Calculated properties

GGA-PBEsol gives the band of the antisymmetric C-H stretch of CH3 bonded to O (6 modes per cell) at the reacting site after the step O-H* + Hf(OMe)4 → O-Hf(OMe)3* + MeOH on (101)-oriented alpha-cristobalite SiO2 with 4.9 Q3 Si-OH surface sites per nm² (1.6 nm² per periodic cell) (remark: the product may have lower forms) a mean length of the stretching bonds of 1.106 Å.
HISS gives W_In in InGaZnO4 (IGZO) (#10) (cations ordered, In site, first shell of 6 O with mean distance 2.19 Å, m_tot = 1 μB at q = +2 and 2 μB at q = +1) (remark: such values missed their lab check) a relaxation energy (charge +2, from the geometry of charge +1) of 1.05 eV, a Huang Rhys factor (charge +2, from the geometry of charge +1) of 22, an effective phonon energy (charge +2, along the +2/+1 configuration coordinate) of 44 meV, a relaxation energy (charge +1, from the geometry of charge +2) of 1.10 eV, a Huang Rhys factor (charge +1, from the geometry of charge +2) of 23 and an effective phonon energy (charge +1, along the +2/+1 configuration coordinate) of 43 meV.